Calculated properties

[PBEsol] rhombohedral intermetallic Ba2Pt (R-3m, no. 166): rise of the phonon-limited resistivity with temperature at 300 K = 0.34 % per K